Computed values

Zr2S3Se (P3m1), neutral selenium vacancy, simulation box of 24 atoms | PBE+D3(BJ) (remark: doubtful: the moment doesn't fit the electron count, so bands are partly filled on this k-mesh) | net spin magnetic moment per cell 1.751 μB | maximum spin magnetic moment on a single atom 0.219 μB
Rb2MnS2 (Ibam), barium atom occupying a rubidium lattice site, 12.5% Ba doping | DFT (PBEsol) | net spin magnetic moment per cell 19 μB | maximum spin magnetic moment on a single atom 4.154 μB
gallium germanium telluride, neutral gallium vacancy in a sheet, simulation box of 24 atoms | RPBE (remark: doubtful: the moment doesn't fit the electron count, so bands are partly filled on this k-mesh) | net spin magnetic moment per cell 0.778 μB | maximum spin magnetic moment on a single atom 0.196 μB
15R-SiC (R3m), neutral Si vacancy (site 2 of 5), 70-atom cell | PBEsol+D3(BJ) | net spin magnetic moment per cell 2 μB | maximum spin magnetic moment on a single atom 0.200 μB
Ge2SSe, phosphorus atom occupying a sulfur lattice site in a sheet, with 12.5% phosphorus and -1.2% equibiaxial strain in the sheet plane | DFT (PBEsol) (remark: doubtful) | net spin magnetic moment per cell 0.391 μB | maximum spin magnetic moment on a single atom 0.075 μB
PbSn3O4, antimony atom occupying a lead lattice site in a sheet, 1 out of 4 | HSE06 hybrid DFT (remark: doubtful) | net spin magnetic moment per cell 1 μB
lead(II) fluoride (Immm), gallium atom occupying a lead lattice site, +1.6% (110) epitaxial strain, dopant fraction 1/8 | r2SCAN meta-GGA (remark: doubtful) | net spin magnetic moment per cell 1 μB
InGaO3 (P1), mercury atom occupying a gallium lattice site (4-fold site), 1 out of 6 | DFT (PBE) | net spin magnetic moment per cell 1 μB | maximum spin magnetic moment on a single atom 0.121 μB
Ca2AsH (P4/mmm), neutral arsenic self-interstitial, simulation box of 32 atoms | DFT (PBEsol) (remark: doubtful: the moment doesn't fit the electron count, so bands are partly filled on this k-mesh) | net spin magnetic moment per cell 0.609 μB | maximum spin magnetic moment on a single atom 0.094 μB
α-LiH2N, neutral lithium vacancy (14-fold site), simulation box of 32 atoms | r2SCAN+D3(BJ) | net spin magnetic moment per cell 1 μB | maximum spin magnetic moment on a single atom 0.209 μB
α-silicon nitride (P31c), bismuth atom occupying a silicon lattice site (site 2 of 2), 1 out of 12 | DFT (PBE) (remark: doubtful) | net spin magnetic moment per cell 0.500 μB | maximum spin magnetic moment on a single atom 0.078 μB
CoAl (P213), neutral Al-on-Co antisite, 32-atom cell | DFT (PBE) (remark: doubtful) | net spin magnetic moment per cell 2.561 μB
Mo3CrN4 (P-6m2), manganese atom occupying a chromium lattice site, 1 out of 4 | r2SCAN meta-GGA (remark: doubtful) | net spin magnetic moment per cell 5.468 μB
Sn3TiS4Se4 (P3m1), scandium atom occupying a tin lattice site (site 3 of 3), 1 out of 12 | DFT-LDA (remark: doubtful) | net spin magnetic moment per cell 0.281 μB | maximum spin magnetic moment on a single atom 0.017 μB
In2GaN3 (P3m1), neutral Ga vacancy (site 1 of 2), 36-atom cell | DFT (PBEsol) (remark: doubtful: the moment doesn't fit the electron count, so bands are partly filled on this k-mesh) | net spin magnetic moment per cell 2.75 μB | maximum spin magnetic moment on a single atom 0.469 μB
GeSi5N8 (I-4), neutral nitrogen vacancy (next to 1 Ge and 2 Si), simulation box of 28 atoms | DFT (PBE) | net spin magnetic moment per cell 0.999 μB | maximum spin magnetic moment on a single atom 0.163 μB